Computed values

CaSi (space group Cmcm), randomly placed Ca atoms on Si sites, 6.2 per 100 lattice sites, or 12% of the Si sites, atoms at rest, averaged over directions by r2SCAN + Kubo-Greenwood on PBEsol geometries (remark: the host has few or slow carriers, so it may be off severalfold; many defects may have changed form on relaxing) → ρ_res 298 μΩ·cm, residual resistivity per unit defect concentration 48 μΩ cm per % of sites
ZrSi₂ (space group Cmcm), N atoms randomly occupying interstitial sites, 5.9 defects per 100 lattice sites, static lattice, directionally averaged by LDA + Kubo-Greenwood on PBEsol geometries (remark: not checked against measurements; the interstitials may not be on their most stable site) → ρ_res 116 μΩ·cm, residual resistivity per unit defect concentration 20 μΩ cm per % of sites
AlNi (space group Pm3̄m), Mo randomly substituted for Ni, 6.1 defects per 100 lattice sites, i.e. 12% of the Ni sublattice, static lattice, directionally averaged by r2SCAN + Kubo-Greenwood on PBEsol geometries → ρ_res 66.2 μΩ·cm, residual resistivity per unit defect concentration 11 μΩ cm per % of sites
a-W₄₈B₁₂N₄₀, quenched from the liquid, stationary atoms by LDA + Kubo-Greenwood on PBEsol geometries (remark: the same calculation in r2SCAN missed its lab check on glasses; some light atoms bonded to each other; not fully relaxed; a learned potential made the glass) → electrical resistivity in the T → 0 limit 254 μΩ·cm
AlCo (space group Pm3̄m), antisite mixing between the sublattices, Bragg–Williams S = 0.00 (1 perfect order, 0 complete disorder), ferromagnetic initial moments, no thermal vibrations, orientationally averaged, spin-up and spin-down channels conducting in parallel by r2SCAN + Kubo-Greenwood on PBEsol geometries (remark: not checked against measurements; spin mixing could raise it; the lattice partly rebuilt itself on relaxing; a cell changed shape, which a film might not allow; this functional tends to overestimate metals' moments) → ρ_res 130 μΩ·cm
Ta (space group Im3̄m), Hf randomly substituted for Ta, 3.0 defects per 100 lattice sites, static lattice, directionally averaged by LDA + Kubo-Greenwood on PBEsol geometries → ρ_res 2.7 μΩ·cm, residual resistivity per unit defect concentration 0.90 μΩ cm per % of sites
a-W₅₄N₃₆O₁₀, quenched from the liquid, stationary atoms by LDA + Kubo-Greenwood on PBEsol geometries (remark: the same calculation in r2SCAN missed its lab check on glasses; a learned potential made the glass) → electrical resistivity in the T → 0 limit 260 μΩ·cm
Al (space group Fm3̄m), Pt randomly substituted for Al, 2.9 defects per 100 lattice sites, static lattice, directionally averaged by LDA + Kubo-Greenwood on PBEsol geometries → ρ_res 6.6 μΩ·cm, residual resistivity per unit defect concentration 2.3 μΩ cm per % of sites